Computed values

Task: estimate the SevenNet-0 (machine-learned potential) result for TiVNi$_6$ [Cmmm, no. 65].
Answer: average volume per atom 11 Å³/atom

Q: What does rMS-RPBEl give for PbB$_2$Se$_4$ [I422, no. 97]?
A: The theoretical E$_g$ (direct) is 2.103 eV.

Task: estimate the TM result for RbNaPtC$_2$ [P3m1, no. 156].
Answer: average volume per atom 23 Å³/atom

Task: estimate the r2SCAN+D3(BJ) result for Ga3TeSe2 [Cm] (-1% biaxial strain in the (001) plane).
Answer: lattice parameter a 16.43 Å, unit-cell parameter b 3.833 Å, unit-cell parameter c 12.28 Å, density 5.228 g/cm^3, nearest-neighbor distance averaged over all atoms 2.468 Å and minimum first-shell distance around Te 2.619 Å

Q: What does PBEsol give for BaAlAu$_2$Zn [I$\bar{4}$m2, no. 119]?
A: The formation energy is -0.5 eV per atom.

Task: estimate the r2SCAN result for ordered HgS$_{0.25}$Se$_{0.5}$Te$_{0.25}$ [P2/m, no. 10].
Answer: formation energy -0.1 eV per atom

Task: estimate the PBEsol result for NaC$_2$Se$_2$ [C2/m, no. 12].
Answer: lowest q = 0 optical phonon frequency ν$_{opt}$ (minus sign if imaginary) 45.28 cm⁻¹

Q: What does r2SCAN give for cadmium thioindate [I4/m, no. 87] (remark: without LO-TO splitting)?
A: The highest Γ-point phonon frequency is 346 cm⁻¹.
Experimentally, CdIn2S4 (spinel, Fd-3m) has a highest zone-centre phonon of 366 cm⁻¹ (300 K, A1g, Raman).

Q: What does vdW-DF-cx give for ordered AuPSe$_{1.5}$S$_{0.5}$ [P1, no. 1]?
A: The electronic density of states near the Fermi level (within about 0.2 eV) is 0.225 states/eV per atom.

Q: What does HSE06 give for Co$_2$NiSn$_4$ [R$\bar{3}$m, no. 166]?
A: The formation energy is 0.1 eV per atom.

Task: estimate the r2SCAN+D4 result for RbBe$_2$F$_5$ [C2, no. 5].
Answer: lowest q = 0 optical phonon frequency ν$_{opt}$ (minus sign if imaginary) 60.50 cm⁻¹, average ε$_∞$ 1.854 and n$_{avg}$ (long-wavelength limit, mean over directions) 1.362
Experimentally, RbBe2F5 (phase not stated) has a refractive index of 1.332 (mean index).

Q: What does r2SCAN give for Pb4Sn2S2TeSe3 [C2]?
A: The highest Gamma-point phonon wavenumber of the calculated cell is 180.9 cm⁻¹.

Task: estimate the MACE-MPA-0 (machine-learned potential) result for ZnGeO3 [R-3c].
Answer: average volume per atom 12 Å³/atom

Task: estimate the vdW-DF3-opt2 result for Sc$_4$Au$_6$CuPd [I4mm, no. 107].
Answer: average volume per atom 18 Å³/atom

Q: What does PET-OMat-S (machine-learned potential) give for ordered Mg$_{0.5}$Cd$_{0.25}$Zn$_{0.25}$O [P3m1, no. 156]?
A: The lowest q = 0 optical phonon frequency ν$_{opt}$ (minus sign if imaginary) is 59.03 cm⁻¹, the direction-averaged lattice contribution to the thermal conductivity at 300 K is 19.75 W/m-K, the phonon thermal conductivity perpendicular to the c-axis at 300 K is 25.55 W/m-K, the c-axis phonon thermal conductivity κ$_{ph}$ at T = 300 K is 8.174 W/m-K and the average lattice thermal conductivity of the isotopically pure crystal at 300 K is 21.11 W/m-K.

Q: What does HSE06 give for ordered SrNiSi$_{2.5}$Ge$_{0.5}$ [Amm2, no. 38] (pressure: 6 GPa)?
A: The average volume per atom is 16 Å³/atom.

Q: What does r2SCAN give for YPd$_3$Ga$_4$ [P4/mmm, no. 123] (remark: doubtful: the k-mesh, or the interpolation on it, may be too coarse)?
A: The lattice parameter a is 4.098 Å and the unit-cell parameter c is 8.621 Å.

Q: What does HSE06 give for KYO$_2$ [P6$_3$/mmc, no. 194]?
A: The formation energy is -2.9 eV per atom.

Q: What does PBEsol give for inverse perovskite Sr$_3$SnO?
A: The G$_{VRH}$ is 38.86 GPa, the Young's modulus E in the Hill approximation is 92.09 GPa, the elastic constant C$_{11}$ is 96.45 GPa, the elastic constant C$_{12}$ is 24.82 GPa, the elastic constant C$_{44}$ is 41.04 GPa and the highest Gamma-point phonon wavenumber of the calculated cell is 250.5 cm⁻¹.

Task: estimate the r2SCAN result for Ge$_5$Si$_7$ [P3m1, no. 156].
Answer: lowest q = 0 optical phonon frequency ν$_{opt}$ (minus sign if imaginary) 52.44 cm⁻¹, direction-averaged lattice contribution to the thermal conductivity at 300 K 55.20 W/m-K, phonon thermal conductivity perpendicular to the c-axis at 300 K 66.68 W/m-K and average lattice thermal conductivity of the isotopically pure crystal at 300 K 65.09 W/m-K

Task: estimate the DD-PBE0 result for ordered AlP$_{0.5}$As$_{0.5}$ [P3m1, no. 156] (pressure: 1 GPa).
Answer: theoretical E$_g$ (direct) 2.643 eV

Q: What does SCAN+rVV10 give for RbAgSeTe2 [C2/c]?
A: The electronic density of states near the Fermi level (within about 0.2 eV) is 0.170 states/eV per atom.

Task: estimate the r2SCAN result for ordered Zr$_4$Al$_{0.5}$Ga$_{0.5}$ [P4/m, no. 83].
Answer: density 6.385 g/cm^3, nearest-neighbor distance averaged over all atoms 3.017 Å, lattice parameter a 7.075 Å, unit-cell parameter c 4.295 Å and average distance from the Ga site to its 12 nearest neighbors 3.115 Å

Task: estimate the HSE06 result for ordered Y$_2$As$_{0.5}$Sb$_{0.5}$Bi [Cmmm, no. 65].
Answer: formation energy -1.3 eV per atom